Calculated properties

TiNb<sub>3</sub>P<sub>6</sub>O<sub>24</sub> [No. 1]
functional: r2SCAN+U
mean atomic volume: 14.3 Å³/atom

Nd<sub>3</sub>NaGeS<sub>7</sub> [No. 173]
functional: DFT (r2SCAN)
neodymium 5d occupation number per atom: 1.7
germanium 4s occupation number per atom: 1.2
band center ε_4s − E<sub>VBM</sub> of occupied Ge states: -9.88 eV
germanium 4p occupation number per atom: 2.1
sulfur 3p occupation number per atom: 4.7
band center ε_3p − E<sub>VBM</sub> of occupied S states: -1.92 eV

Bi<sub>2</sub>LaSb [No. 123]
functional: r2SCAN+rVV10
plasma frequency: 6.75 eV
RMS Fermi velocity: 9.82 ×10⁵ m/s
resistivity–mean free path product (ρλ): 11.1 ×10⁻¹⁶ Ω m²
minimum plasma energy ħω_p: 6.73 eV
largest principal plasma frequency: 6.79 eV
electrical resistivity times electron mean free path (ρ·λ) for transport along the best axis: 10.9 ×10⁻¹⁶ Ω m²

H-type La2Si2O7 [P-1]
functional: DFT (r2SCAN)
oxygen 2p occupation number per atom: 5.0
band center ε_2p − E<sub>VBM</sub> of occupied O states: -2.29 eV

MnCaNa<sub>2</sub>Cl<sub>6</sub> [No. 146]
functional: r2SCAN+U+rVV10
total magnetic moment per atom: 0.50 Bohr magnetons per atom

Zr3CuZn2 [P4/mmm]
functional: DFT (r2SCAN)
real part of the dielectric constant at a wavelength of 633 nm: 0.89
ε<sub>2</sub> at 633 nm: 24

Al<sub>8</sub>AgY<sub>2</sub> [No. 123]
functional: DFT (r2SCAN)
real part of the dielectric constant at a wavelength of 633 nm: 8.3
ε<sub>2</sub> at 633 nm: 26

Sc<sub>3</sub>CSb [No. 65]
functional: DFT (r2SCAN)
scandium 3d occupation number per atom: 1.9
Sc 3d-band center vs. E<sub>F</sub> (occupied states): -2.42 eV
carbon 2p occupation number per atom: 3.5
C 2p-band center vs. E<sub>F</sub> (occupied states): -2.92 eV
antimony 5s occupation number per atom: 1.6
Sb 5s-band center vs. E<sub>F</sub> (occupied states): -10.21 eV

Np<sub>2</sub>Al<sub>2</sub>O<sub>5</sub> [No. 123]
functional: hybrid DFT (HSE06)
computed band gap E<sub>g</sub>: 1.74 eV

NbIrCuAl [F-43m]
functional: r2SCAN shifted to the HSE06 gap
direct absorption coefficient at 589 nm: 45 per μm
ideal PCE at 0.5 μm absorber thickness (direct transitions only): 5.9 %

Pd<sub>2</sub>Te<sub>3</sub> [No. 59]
functional: r2SCAN+rVV10
ΔH<sub>f</sub>: -0.27 eV/atom

LaIr2As2 [P4/nmm]
functional: DFT (r2SCAN)
B<sub>0</sub>: 164 GPa

Cu<sub>3</sub>IrMg<sub>2</sub> [No. 166]
functional: DFT (r2SCAN)
reflectivity at 450 nm: 62 %
reflectivity at 550 nm: 62 %
reflectivity at 633 nm: 61 %
reflectivity at 650 nm: 60 %

Hf<sub>4</sub>ON [No. 14]
functional: DFT (r2SCAN)
Im ε<sub>inter</sub> at ħω = 0.5 eV: 31
Im ε<sub>inter</sub> at ħω = 0.75 eV: 30
Im ε<sub>inter</sub> at ħω = 1 eV: 30
Im ε<sub>inter</sub> at ħω = 1.25 eV: 25
Im ε<sub>inter</sub> at ħω = 1.5 eV: 19
Im ε<sub>inter</sub> at ħω = 2 eV: 13

Na<sub>2</sub>O<sub>2</sub> [No. 189]
functional: DFT (r2SCAN)
electron effective mass in the ab plane: 1.3 mₑ
m<sub>e</sub>* along c: 0.40 mₑ

ZrYGe<sub>4</sub> [No. 38]
functional: DFT (r2SCAN)
unscreened Drude plasma frequency ħω_p: 3.96 eV
lowest principal unscreened plasma frequency: 2.17 eV
lowest-energy plasmon: 16.60 eV
percentage of solar radiation absorbed by an opaque slab: 42 %
visible transmittance T<sub>vis</sub> at a film thickness of 10 nm: 24 %
bandwidth of hyperbolic dispersion: 0.00 eV

NiIr2Te4 [Fd-3m]
functional: DFT (r2SCAN)
real part of the dielectric constant at a wavelength of 633 nm: 8.4
ε<sub>2</sub> at 633 nm: 15

CoMn<sub>3</sub>W<sub>2</sub> [No. 166]
functional: DFT (r2SCAN)
plasma frequency: 3.29 eV
RMS Fermi velocity: 2.55 ×10⁵ m/s
resistivity–mean free path product (ρλ): 12.8 ×10⁻¹⁶ Ω m²
minimum plasma energy ħω_p: 3.12 eV
largest principal plasma frequency: 3.61 eV
electrical resistivity times electron mean free path (ρ·λ) for transport along the best axis: 11.0 ×10⁻¹⁶ Ω m²

Tb7FeI12 [R-3]
functional: r2SCAN+rVV10
effective density of states in the valence band at room temperature: 7.8e+19 cm⁻³
energy offset ΔE to the next same-spin valence band: 0.06 eV
energy offset to the valence-band maximum of the other spin channel: 0.15 eV

Ga<sub>4</sub>PtRh<sub>7</sub> [No. 2]
functional: DFT (r2SCAN)
rhodium 4d occupation number per atom: 8.3
Rh 4d-band center vs. E<sub>F</sub> (occupied states): -2.63 eV
platinum 5d occupation number per atom: 8.9
Pt 5d-band center vs. E<sub>F</sub> (occupied states): -3.85 eV
gallium 4s occupation number per atom: 1.0
Ga 4s-band center vs. E<sub>F</sub> (occupied states): -7.44 eV

AlB<sub>12</sub>C<sub>2</sub> [No. 8]
functional: hybrid DFT (HSE06)
largest unsigned sphere-projected magnetic moment among carbon sites: 0.22 Bohr magnetons

ZnBiAg<sub>2</sub>F<sub>8</sub> [No. 10]
functional: DFT (r2SCAN)
n-type DOS effective mass: 4.0 mₑ
effective conduction band density of states (300 K): 2e+20 cm⁻³
energy separation to the next conduction band of the same spin: 3.38 eV
ΔE from CBM to opposite-spin CBM: 3.17 eV
effective hole mass: 7.8 mₑ
valence-band density-of-states effective mass: 5.3 mₑ

AgGdEuTe<sub>3</sub> [No. 11]
functional: r2SCAN+rVV10
transport spin polarization P<sub>t</sub>: 100 %

Ca3Mg2Cu2Sb4 [P-3m1]
functional: GW (G0W0 from r2SCAN)
quasiparticle weight at the valence band maximum: 0.76
Z(CBM): 0.76

V4Cr [R-3m]
functional: DFT (r2SCAN)
total magnetic moment per atom: 0.28 Bohr magnetons per atom

C14H11ClF3N [P-1]
functional: r2SCAN+rVV10
mean atomic volume: 10.1 Å³/atom

Ga<sub>4</sub>Cu<sub>6</sub>La [No. 187]
functional: DFT (r2SCAN)
mean atomic volume: 15.3 Å³/atom

Tb2CoGa8 [P4/mmm]
functional: DFT (r2SCAN)
Im ε<sub>inter</sub> at ħω = 0.5 eV: 40
Im ε<sub>inter</sub> at ħω = 0.75 eV: 33
Im ε<sub>inter</sub> at ħω = 1 eV: 41
Im ε<sub>inter</sub> at ħω = 1.25 eV: 37
Im ε<sub>inter</sub> at ħω = 1.5 eV: 34
Im ε<sub>inter</sub> at ħω = 2 eV: 31

BaCaSn [P4/nmm]
functional: DFT (r2SCAN)
barium 5p occupation number per atom: 6.0
band center ε_5p − E<sub>VBM</sub> of occupied Ba states: -14.06 eV
tin 5s occupation number per atom: 1.7
band center ε_5s − E<sub>VBM</sub> of occupied Sn states: -6.30 eV
tin 5p occupation number per atom: 4.5
band center ε_5p − E<sub>VBM</sub> of occupied Sn states: -0.84 eV

NiLa<sub>2</sub>TlO<sub>6</sub> [No. 14]
functional: r2SCAN+U
average partial charge on thallium by Bader partitioning: 1.54 e
average partial charge on lanthanum by Bader partitioning: 2.16 e
average partial charge on nickel by Bader partitioning: 1.45 e
average partial charge on oxygen by Bader partitioning: -1.22 e

Zn<sub>15</sub>Pd<sub>2</sub>La<sub>2</sub> [No. 166]
functional: DFT (r2SCAN)
real part of the dielectric constant at a wavelength of 633 nm: -8.7
ε<sub>2</sub> at 633 nm: 21

RbMnP<sub>2</sub>O<sub>8</sub> [No. 2]
functional: r2SCAN+U shifted to the HSE06 gap
computed absorption onset relative to the band gap: 0.02 eV
direct absorption onset at α = 10 μm⁻¹: 0.87 eV
direct absorption coefficient at 589 nm: 0.59 per μm
ideal PCE at 0.5 μm absorber thickness (direct transitions only): 20.9 %